First-principles data

When Sc2Mn2Ni3Rh (space group Fmmm) is calculated with SevenNet-0 (machine-learned potential) (remark: doubtful: it relaxed to a cell whose proportions differ from the given one's by over 8%), the formation energy per atom is -0.41 eV/atom. We ran DFT-HSE06 on SrAg2Ga (space group R-3m) (+0.8% uniaxial strain along [1-100]) and found that its calculated bandgap is 0.00 eV. We ran evGW0@r2SCAN on ordered In0.6Ga0.2Al0.2N (space group R3m) (-3% biaxial strain in the (10-10) plane) and found that its calculated E_g (direct) is 1.033 eV. We ran DFT-PBEsol on TaAgPd (space group Ama2) and found that its mean Ag–neighbor distance (10 nearest neighbors) is 2.808 Å.